With mBEEF, we obtain for rubidium hexachlorotellurate [I4/m] an electron band mass of 0.81 mₑ.
Calculations on covellite copper(II) sulfide with r2SCAN yield a density of states within about 0.4 eV of the Fermi energy of 0.320 states/eV per atom.
With OFR2, we obtain for Nb4ZnAlC2 [P-6m2] a density of states within about 0.4 eV of the Fermi energy of 0.445 states/eV per atom.
With HSE06, we obtain for an Y-for-Sr substitution (Y_Sr) in SrPtAs [I4_1md] (1-in-10 replacement) a density of states within about 0.4 eV of the Fermi energy of 0.303 states/eV per atom.
Calculations on Se substituting for P in Mg2PN3 [Cmc21] (1 in 6) with PBEsol yield a total spin magnetic moment of the cell of 1 μB and a largest on-site spin moment of 0.292 μB.
With r2SCAN, we obtain for Hf4ZrFe5 [P4/mmm] (remark: doubtful: it includes the strain energy of another functional's geometry) a formation enthalpy of -0.13 eV atom⁻¹.
Calculations on a sheet of ScBi2SbTe6 [Pm] (1 layer) with PET-OMAD-S+D3(BJ) (machine-learned potential) yield a cleavage energy Ecl of 0.70 J m-2.
Calculations on CaScMg4Cu4 [P-1] with BEEF-vdW yield a calculated E_gap of 0.00 eV.
Calculations on a (010) slab of La5FeAg2 [Pbam] (t_film = 18.3 Å) with HISS+SOC (remark: doubtful: it includes the strain energy of another functional's geometry) yield a surface energy per unit area of 0.63 J m-2.
Calculations on zinc-blende GaN [F-43m] with r2SCANh yield a calculated largest eigenvalue gap in the neighborhood of the Fermi level of 2.890 eV and a calculated E_LUMO − E_HOMO of 2.890 eV. When it is measured, the band gap is 3.3 eV (zincblende, 0 K, direct).
With PBEsol, we obtain for Ag8In [I4/mmm] a lowest zone-centre optic mode frequency (negative when imaginary) of 86.30 cm⁻¹.
With r2SCAN, we obtain for neutral antisite Pt on the Pd sublattice (Pt_Pd) in VCoPtPd [I-4m2] (32-atom cell, chemical potentials of the pure elements) (remark: doubtful) a defect formation enthalpy ΔHf of -0.46 eV.
Calculations on the (11-20) surface of La2Pt3PdSn2 [P3m1] (4.6 Å film) with r2SCAN yield a surface energy per unit area of 0.99 J m-2.
With r2SCAN+D3(BJ)+SOC, we obtain for a Ti-for-Zr substitution (Ti_Zr) in Zr2Ir3PtSi4 [C222] (1-in-6 replacement) (remark: doubtful: it includes the strain energy of another functional's geometry) a substitution energy of 1.27 eV.
With r2SCAN, we obtain for Zn8S3O2SeTe2 [Pmm2] a density of states within about 0.4 eV of the Fermi energy of 0.091 states/eV per atom.
Calculations on a Ga-for-Al substitution (Ga_Al) (9-fold site) in PdAl5 [I4/mcm] (1-in-40 replacement) with r2SCAN+SOC yield a density of states within about 0.4 eV of the Fermi energy of 0.248 states/eV per atom.
Calculations on Y2PtNiC [P4/mmm] with HISS yield a density of states within about 0.4 eV of the Fermi energy of 0.351 states/eV per atom.
With r2SCAN, we obtain for a W-for-Sn substitution (W_Sn) in Cr3Si-type Mo3Sn (1-in-8 replacement) a substitution energy of 0.57 eV.
Calculations on a (101) slab of strontium hydride fluoride [P4/nmm] (t_film = 13.3 Å) with PBEsol+D3 yield a valence band maximum below the vacuum level of 4.70 eV.
Calculations on MgZnCd3STe4 [Cc] with r2SCAN yield an electron band mass of 0.13 mₑ.
With r2SCAN, we obtain for neutral antisite S on the Cu sublattice (S_Cu) in Cu2Cr3SbS8 [R-3m] (periodic cell with 28 atoms) an average outward displacement of the defect's nearest neighbors of 0.178 Å and a greatest distance moved by any host atom of 0.305 Å.
With HSE06, we obtain for a (100) slab of Ta4Nb5 [I4/mmm] (t_film = 19.7 Å) (remark: doubtful: it includes the strain energy of another functional's geometry) a surface energy per unit area of 2.47 J m-2.
Calculations on Mg2SiO4 [Fd-3m] with DD-r2SCANH yield a calculated largest eigenvalue gap in the neighborhood of the Fermi level of 9.196 eV and a calculated E_LUMO − E_HOMO of 9.196 eV. In experiments on Mg2SiO4 (forsterite, Pnma), the band gap is 8.8 eV.
Calculations on neutral antisite P on the Al sublattice (P_Al) (site 3 of 3) in Ga5Al3P2As6 [Pm] (periodic cell with 32 atoms) with r2SCAN yield an average outward displacement of the defect's nearest neighbors of 0.013 Å and a greatest distance moved by any host atom of 0.079 Å.
Calculations on a neutral missing Pb atom (v_Pb) in Zr5Pb3Te [P6_3/mcm] (36-atom cell, chemical potentials of the pure elements) with r2SCAN yield a defect formation enthalpy ΔHf of 3.49 eV.
With PBEsol+DMFT, we obtain for TaMn2Cr3 [Amm2] a largest long-lived d-shell local moment in the paramagnetic state of 0.351 μB, an instantaneous d-shell moment (maximum over sites) of 2.016 μB and a quasiparticle mass enhancement factor m*/mb of 1.347.
Calculations on ZrNb3Ti2Ge4 [Amm2] with WC (remark: doubtful: it includes the strain energy of another functional's geometry) yield a mixing enthalpy with respect to P4/mbm Zr2TiGe2 and P4/mbm Nb2TiGe2 of -1.522 meV/atom.
Calculations on a Sc-for-Ti substitution (Sc_Ti) in Heusler TiPd2Al [Fm-3m] (1-in-8 replacement) with HSE06 yield a density of states within about 0.4 eV of the Fermi energy of 0.510 states/eV per atom.
Calculations on a (11-20) slab of BaOsF6 [R-3] (t_film = 3.7 Å) with HISS yield a conduction band minimum below the vacuum level of 3.80 eV.
Calculations on a (110) slab of TiV2Ir [Ama2] (t_film = 7.8 Å) with PET-OMAD-S (machine-learned potential) yield a surface energy per unit area of 2.90 J m-2.
With HSE03, we obtain for the (001) surface of HfCo4Ge6 [I-42m] (12.8 Å film) a density of states within about 0.2 eV of the Fermi energy of 0.323 states/eV per atom.
With LDA, we obtain for Bi substituting for Sn (site 2 of 2) in HfNbSn2S8 [P3m1] (1 in 6) a density of states within about 0.4 eV of the Fermi energy of 0.256 states/eV per atom.